ωB97M(2)//PBE0-D3(BJ) predicts that the gas-phase reaction TiH(OiPr)3 → Ti(OiPr)2 + iPrOH (remark: not checked against measurements) has a 298 K reaction enthalpy of 279.0 kJ/mol.

PBE0-D3(BJ)//ωB97X-D3(BJ) predicts that gas-phase ligand exchange between Ni(acac)2 and AlH3 to give NiH(acac) and AlH2(acac) (acac: acetylacetonate) (remark: not checked against measurements; a ground state's spin is unsure) has a ΔHr(T = 298 K) of -87.6 kJ/mol.

CCSD(T)//ωB97X-D3(BJ) predicts that the gas-phase ligand exchange MoF6 + BH3 → MoHF5 + BH2F (remark: not checked against measurements) has a ΔHr(T = 298 K) of -37.8 kJ/mol.

RPBE//PBE0-D3(BJ) predicts that the gas-phase reaction Al(iPr-amd)Cl2 → AlHCl2 + CH3CH(CH3)NC(CH3)NC(CH3)CH3 (iPr-amd: N,N'-diisopropylacetamidinate) (remark: not checked against measurements) has a ΔHr(T = 298 K) of 241.3 kJ/mol.

ωB97M-V//ωB97X-D3(BJ) gives the gas-phase reaction RuO4 + cyclo[NHSiH2NHSiH2] → RuO3(cyclo[NSiH2NHSiH2])(OH) (second reactant: a molecular model of a silazane ring of two Si; surface modeled: silicon nitride) (remark: not checked against measurements; a structure keeps a stray imaginary mode; a species has a lower, rearranged form) a ΔHr(T = 298 K) of 101.7 kJ/mol, a Gibbs free energy of the products relative to the reactants at 100 °C and 1 bar of 161.5 kJ/mol, a Gibbs free energy of the products relative to the reactants at 200 °C and 1 bar of 178.1 kJ/mol, a Gibbs free energy of the products relative to the reactants at 300 °C and 1 bar of 194.5 kJ/mol and a Gibbs free energy of the products relative to the reactants at 400 °C and 1 bar of 210.8 kJ/mol.

PBE0-D3(BJ)//ωB97X-D3(BJ) gives the bimolecular gas-phase exchange TaBr5 + AlI3 → TaBr4I + AlBrI2 (remark: not checked against measurements) a ΔHr(T = 298 K) of 2.2 kJ/mol.

PBE0-D3(BJ) predicts that the gas-phase reaction Si(tBu)(NMe2)3 → SiH(NMe2)3 + Me2C=CH2 (remark: not checked against measurements) has a 298 K reaction enthalpy of 96.4 kJ/mol and a molar reaction entropy Δ_rS_m at 298 K and 1 bar of 188 J/(mol K).

PBE0-D3(BJ) predicts that the gas-phase reaction ZnF2 + NH3 → ZnF(NH2) + HF (remark: not checked against measurements) has a 298 K reaction enthalpy of 35.3 kJ/mol and a molar reaction entropy Δ_rS_m at 298 K and 1 bar of 12 J/(mol K).

optB88-vdW//PBE0-D3(BJ) predicts that the gas-phase reaction Al(CH3)3 → Al(CH3)2 + CH3 (remark: not checked against measurements) has a ΔHr(T = 298 K) of 326.1 kJ/mol.

CCSD(T)//PBE0-D3(BJ) gives the gas-phase reaction cyclo[CH2CH2CH2CH2CHCH] → cyclo[CCHCH2CH2CH2CH] + H2 (remark: not checked against measurements) a ΔHr(T = 298 K) of 286.3 kJ/mol.

PW6B95-D3(BJ)//ωB97X-D3(BJ) gives the gas-phase reaction WF6 + cyclo[OSiH2OSiH2OSiH2] → W(OSiH2OSiH2OSiH2F)F5 (second reactant: a molecular model of a siloxane ring of three Si; surface modeled: silica) (remark: not checked against measurements) a ΔHr(T = 298 K) of -77.2 kJ/mol.

rev-vdW-DF2//PBE0-D3(BJ) gives the gas-phase reaction Mo(N(CH3)2)4 → Mo(CH3NCH2)(N(CH3)2)2 + HN(CH3)2 (remark: not checked against measurements) a ΔHr(T = 298 K) of 157.7 kJ/mol.

PW6B95-D3(BJ)//ωB97X-D3(BJ) predicts that the gas-phase ligand exchange RuCp2 + AlCl3 → RuCpCl + AlCpCl2 (remark: not checked against measurements) has a ΔHr(T = 298 K) of 236.5 kJ/mol.

PBE0-D3(BJ) gives the gas-phase reaction Al(CH3CH(CH2)CH3)2(hfac) → Al(CH3CH(CH2)CH3)(hfac)(CH3) + CH3CHCH2 (hfac: hexafluoroacetylacetonate) (remark: not checked against measurements) a ΔHr(T = 298 K) of 87.7 kJ/mol and a ΔrS at 298 K, 1 bar of 202 J/(mol K).

ωB97M-V//ωB97X-D3(BJ) predicts that the gas-phase reaction HfCpCl3 + SiH(OSiH3)3 → HfHCpCl2 + SiCl(OSiH3)3 (second reactant: a molecular model of a hydride; surface modeled: silica) (remark: not checked against measurements) has a ΔHr(T = 298 K) of 82.9 kJ/mol, a Gibbs free energy of the products relative to the reactants at 100 °C and 1 bar of 77.4 kJ/mol, a Gibbs free energy of the products relative to the reactants at 200 °C and 1 bar of 76.5 kJ/mol, a Gibbs free energy of the products relative to the reactants at 300 °C and 1 bar of 75.6 kJ/mol and a Gibbs free energy of the products relative to the reactants at 400 °C and 1 bar of 74.8 kJ/mol.

optB88-vdW//PBE0-D3(BJ) gives the gas-phase reaction Ta((CH3)3CN)(N(CH3)2)3 → Ta(CH3C(CH3)N)(N(CH3)2)3 + CH3 (remark: not checked against measurements) a ΔHr(T = 298 K) of 279.8 kJ/mol.

PW6B95-D3(BJ)//ωB97X-D3(BJ) gives the gas-phase oxidative addition Rh(C2H4)Cp + CH3CH2I → Rh(C2H4)(C2H5)CpI (remark: the same calculation in ωB97M-V missed its lab check on transition metals' reaction enthalpies) a ΔHr(T = 298 K) of -146.1 kJ/mol.

CCSD(T)//PBE0-D3(BJ) gives the gas-phase reaction Al(CH2CHCH2)(N(CH3)2)2 → AlH(CH2CHCH2)(N(CH3)2) + CH3NCH2 (remark: not checked against measurements) a ΔHr(T = 298 K) of 165.9 kJ/mol.

ωB97M-V//ωB97X-D3(BJ) gives the formation of NiH(SiHCl2)(CO)3 from Ni(CO)3 and SiH2Cl2 by gas-phase oxidative addition (remark: this method missed its lab check on transition metals' reaction enthalpies; the bond is only partly broken in the product) a ΔHr(T = 298 K) of -27.0 kJ/mol, a Gibbs free energy of the products relative to the reactants at 100 °C and 1 bar of 31.7 kJ/mol, a Gibbs free energy of the products relative to the reactants at 200 °C and 1 bar of 48.3 kJ/mol, a Gibbs free energy of the products relative to the reactants at 300 °C and 1 bar of 64.8 kJ/mol and a Gibbs free energy of the products relative to the reactants at 400 °C and 1 bar of 81.3 kJ/mol.

CCSD(T)//PBE0-D3(BJ) gives the gas-phase reaction SiBr2Cl2 → SiBrCl2 + Br a ΔHr(T = 298 K) of 376.7 kJ/mol.

r²SCAN+rVV10//PBE0-D3(BJ) predicts that the gas-phase reaction Al(CH3CH(CH2)CH3)2Cp → Al(CH3CH(CH2)CH3)(CH3CHCH2)Cp + CH3 (remark: not checked against measurements) has a ΔHr(T = 298 K) of 294.0 kJ/mol.

r²SCAN-D4//PBE0-D3(BJ) gives the gas-phase reaction CH3N(CH3)CH2CHCH2 → HN(CH3)2 + CH2CCH2 (remark: not checked against measurements) a ΔHr(T = 298 K) of 110.9 kJ/mol.

ωB97M(2)//PBE0-D3(BJ) gives the gas-phase reaction SnH3(nPr) → SnH4 + propene (remark: not checked against measurements) a 298 K reaction enthalpy of 95.9 kJ/mol.

PBE0-D3(BJ)//ωB97X-D3(BJ) predicts that the gas-phase ligand exchange Co(tmeda)Cl2 + AlH3 → CoH(tmeda)Cl + AlH2Cl (tmeda: tetramethylethylenediamine) (remark: not checked against measurements) has a ΔHr(T = 298 K) of 19.6 kJ/mol.